crystal, space group, system, observed, method, specific surface energy [J m-2]
AuAgIn(11-20) surface, "R3m, no. 160", 6.2-Å-thick slab, -, LDA, 1.01
In3AsSb2(1 0 0) surface, "I-4m2, no. 119", 6.9-Å-thick slab, -, PBE, 0.40
molybdenum diphosphide (MoP2), "C2/m, no. 12", "(1 0 0) facet, 3.7-Å-thick slab", -, MACE-MPA-0 (machine-learned potential), 1.41
gold (Au), -, "(1 1 1) facet, 14.2-Å-thick slab", Au (Fm-3m): mean surface energy 1.4 J/m² (solid-vapor), PET-MAD-S 1.6 (machine-learned potential), 0.83